DFT results

[HSE06 on r2SCAN geometries] amorphous-phase InGaZnO4, In atom (bonded to 6 O; 4.00 Å from the defect) at interstitial H (charge -1; as H on metal; nearest metals Zn at 1.8 Å, In at 1.8 Å, In at 2.6 Å, In at 3.2 Å and Ga at 3.3 Å) (remark: such values missed their lab check, which had only other elements; a learned potential made the glass; usually not the lowest form at this charge; includes a lasting rearrangement of the glass): quadrupole coupling constant C_Q of ¹¹⁵In = -202 MHz